Computed values

1. 15R-SiC in R3m, #160, substitutional S impurity at the C site (SC) (site 2 of 5), 1/35 substitution: TM (remark: doubtful: it includes the strain energy of another functional's geometry) ΔE_sub 3.43 eV
2. tetragonal AlZrSr2O6 in I4/mmm, #139, substitutional S impurity at the O site (SO), 1/18 substitution: MACE-MPA-0 (machine-learned potential) ΔE_sub 2.50 eV
3. InAl4PAs4 in R3m, Ge substituting for As (site 3 of 4), 1 in 16: HSE06 (remark: doubtful: it includes the strain energy of another functional's geometry) ΔE_sub 2.16 eV
4. tetragonal Rh2YbSi2 in I4/mmm, #139, substitutional Fe impurity at the Rh site (FeRh), 1/10 substitution: r2SCAN ΔE_sub 1.74 eV
5. tetragonal WVNb2 in P4/mmm, #123, substitutional Zr impurity at the vanadium site (Zr(V)), 1/8 substitution: r2SCAN (remark: not the ground state; doubtful) ΔE_sub 0.51 eV
6. GeAs2Te4 in R-3m, Tl substituting for Ge, 1 in 4: HSE06 (remark: doubtful: it includes the strain energy of another functional's geometry) ΔE_sub -0.02 eV
7. Ca2Al2O5 in Ima2, Nb substituting for Ca, 1 in 8: BEEF-vdW (remark: doubtful: it includes the strain energy of another functional's geometry) ΔE_sub 5.35 eV
8. Nb4AsP3 in Cm, Te substituting for As (site 1 of 2), 1 in 4: HSE06 (remark: doubtful: it includes the strain energy of another functional's geometry) ΔE_sub 1.51 eV
9. B2 AlPd, substitutional Ga impurity at the Pd site (GaPd), 1/16 substitution: r2SCAN ΔE_sub 1.97 eV
10. tetragonal Sr4As2Te in I41/amd, #141, substitutional Se impurity at the As site (SeAs), 1/8 substitution: LDA ΔE_sub -0.96 eV
11. cubic AlMn in Pm-3m, #221, substitutional Au impurity at the Mn site (AuMn), 1/16 substitution: r2SCAN ΔE_sub -0.01 eV
12. cubic Au3La3Sb4 in I-43d, #220, substitutional P impurity at the Sb site (PSb), 1/16 substitution: PBEsol ΔE_sub 0.50 eV
13. chalcopyrite GaCuS2, substitutional Se impurity at the S site (SeS), 1/16 substitution: rMS-RPBEl (remark: doubtful: it includes the strain energy of another functional's geometry) ΔE_sub 0.22 eV
14. tetragonal Rh3Nb2Ta in P4/mmm, #123, substitutional W impurity at the Ta site (WTa), 1/4 substitution: r²SCAN+rVV10 ΔE_sub 0.72 eV
15. chalcopyrite ZnSiAs2 in I-42d, Hg substituting for Zn, 1 in 16: HSE06 ΔE_sub 0.95 eV
16. tetragonal RuMgAs in P4/nmm, #129, substitutional Co impurity at the Ru site (CoRu), 1/8 substitution: PET-OMat-S (machine-learned potential) ΔE_sub 0.20 eV
17. trigonal W2Nb3Ta3C4 in P3m1, #156, substitutional B impurity at the C site (BC) (next to 3 Nb and 3 W), 1/16 substitution: PET-OMat-S (machine-learned potential) ΔE_sub 0.04 eV
18. RhPt3Al4 in R3, Ir substituting for Pt, 1 in 12: PBEsol ΔE_sub 0.61 eV
19. tetragonal Pd6HfSc in P4/mmm, #123, substitutional Au impurity at the Pd site (AuPd) (next to 4 Hf and 8 Pd), 1/24 substitution: r²SCAN+rVV10 (remark: doubtful) ΔE_sub 0.23 eV
20. L21 AlCo2Ti, substitutional Hg impurity at the Al site (HgAl), 1/8 substitution: PBEsol ΔE_sub 2.16 eV
21. trigonal GeBi4Se7 in P-3m1, #164, substitutional Pb impurity at the Bi site (PbBi) (site 2 of 2), 1/12 substitution: LDA (remark: doubtful: it includes the strain energy of another functional's geometry) ΔE_sub 0.26 eV
22. monoclinic PtIrLa3 in C2/m, #12, substitutional Fe impurity at the Pt site (FePt), 1/6 substitution: r2SCAN ΔE_sub 3.82 eV
23. triclinic GaIn4Mg2 in P1, #1, substitutional Si impurity at the In site (SiIn) (site 8 of 8), 1/16 substitution: LDA (remark: doubtful: it includes the strain energy of another functional's geometry) ΔE_sub 0.68 eV
24. tetragonal SnS2 in I41/amd, #141, substitutional Rh impurity at the Sn site (RhSn), 1/8 substitution: SOGGA11 (remark: doubtful) ΔE_sub 0.66 eV
25. trigonal NbTaHfC3 in P3m1, #156, substitutional B impurity at the C site (BC) (site 5 of 6), 1/24 substitution: OFR2 (remark: doubtful: it includes the strain energy of another functional's geometry) ΔE_sub 0.49 eV
26. monoclinic MoB in C2/c, #15, substitutional Zr impurity at the Mo site (ZrMo), 1/14 substitution: r²SCAN+SOC ΔE_sub -0.57 eV
27. tetragonal MoV5Si2 in P-4m2, #115, substitutional Ti impurity at the vanadium site (Ti(V)) (site 1 of 2), 1/20 substitution: r2SCAN ΔE_sub 0.30 eV
28. monoclinic Al5Ga3As7Sb in Cm, #8, substitutional Hg impurity at the Ga site (HgGa) (site 2 of 3), 1/6 substitution: r²SCAN+D3(BJ) ΔE_sub 1.81 eV
29. rhombohedral AgUBa3S6 in R-3c, #167, substitutional Zn impurity at the Ag site (ZnAg), 1/4 substitution: MACE-MPA-0 (machine-learned potential) ΔE_sub 0.09 eV
30. trigonal TaSi2 in P3212, #153, substitutional Mn impurity at the Ta site (MnTa), 1/9 substitution: r²SCAN+rVV10 ΔE_sub 1.65 eV
31. rhombohedral InZnPd4Sc2 in R-3m, #166, substitutional Mg impurity at the Sc site (MgSc), 1/8 substitution: r2SCAN ΔE_sub 0.76 eV
32. Zn2SiO5 in Imm2, Ga substituting for Si, 1 in 4: LDA (remark: doubtful: it includes the strain energy of another functional's geometry) ΔE_sub 5.03 eV